At the r²SCAN level, MgAlSiP3 in Cm shows a total magnetic moment per atom of 0.00 μB per atom. According to r2SCANh, TiCu4TeSe3 in No. 160 has a total magnetic moment per atom of 0.00 μB per atom. According to r²SCAN, Ta5W8Cu in P4/mmm has a total magnetic moment per atom of 0.00 μB per atom. At the r2SCAN+rVV10 level, Ir3W2B5 in No. 44 shows a total magnetic moment per atom of 0.00 μB per atom. At the r²SCAN level, HfScCN in No. 123 shows a total magnetic moment per atom of 0.00 μB per atom. According to HSE, BeCdSn2P4 in I-4 has a total magnetic moment per atom of 0.00 μB per atom. At the HSE level, Li2Cu4TiWTe8 in I-4m2 shows a total magnetic moment per atom of 0.00 μB per atom. At the SCAN level, Ga2Ba6N6H3F in No. 2 shows a total magnetic moment per atom of 0.00 μB per atom. According to GGA-PBEsol, Pt3CdO4 in No. 223 has a total magnetic moment per atom of 0.00 μB per atom. At the r²SCAN level, CuAgO3 in No. 9 shows a total magnetic moment per atom of 0.00 μB per atom. At the r2SCAN+rVV10 level, BiBa3O in No. 221 shows a total magnetic moment per atom of 0.00 μB per atom. At the r²SCAN level, Hg2Sr3H4 in No. 139 shows a total magnetic moment per atom of 0.00 μB per atom. At the r2SCAN+rVV10 level, PbGeTeSe in No. 8 shows a total magnetic moment per atom of 0.00 μB per atom. At the r²SCAN level, VNbTiO6 in No. 4 (remark: the magnetic order is undecided) shows a total magnetic moment per atom of 0.22 μB per atom. According to r²SCAN, HfMn2FeCo4 in P4/mmm has a total magnetic moment per atom of 1.77 μB per atom. At the r²SCAN level, Pt2LaB2C in No. 139 shows a total magnetic moment per atom of 0.00 μB per atom. At the HSE level, Rh2PtO5 in No. 15 shows a total magnetic moment per atom of 0.00 μB per atom. According to r²SCAN, InZnCdLiTe4 in No. 82 has a total magnetic moment per atom of 0.00 μB per atom. At the r2SCAN+rVV10 level, MoB2S4 in No. 164 shows a total magnetic moment per atom of 0.00 μB per atom. At the r²SCAN level, AlZn4O5 in No. 82 shows a total magnetic moment per atom of 0.00 μB per atom. At the HSE level, BeZnSi2N4 in No. 82 shows a total magnetic moment per atom of 0.00 μB per atom. At the GGA-PBEsol level, SnPtMg in No. 216 shows a total magnetic moment per atom of 0.00 μB per atom. At the r2SCANh level, Mo6ZrZn4N12 in No. 149 shows a total magnetic moment per atom of 0.00 μB per atom. At the HSE level, Be2ZnO3 in No. 44 shows a total magnetic moment per atom of 0.00 μB per atom. At the r²SCAN level, Sc4GeS3 in No. 139 shows a total magnetic moment per atom of 0.00 μB per atom. According to r²SCAN, LuB12 in No. 225 has a total magnetic moment per atom of 0.00 μB per atom. According to HSE, layered perovskite TiSr2O4 has a total magnetic moment per atom of 0.00 μB per atom. According to r²SCAN, cubic V2ZrO7 in No. 205 has a total magnetic moment per atom of 0.00 μB per atom. According to HSE, SnZnCs4Sb2Te2 in No. 49 has a total magnetic moment per atom of 0.00 μB per atom. According to r²SCAN, TiCrN2 in No. 166 has a total magnetic moment per atom of 0.51 μB per atom. According to r²SCAN, Zr2Rh5PtB in I4mm has a total magnetic moment per atom of 0.00 μB per atom. At the r²SCAN level, MgSc4B4ON2 in No. 156 shows a total magnetic moment per atom of 0.00 μB per atom.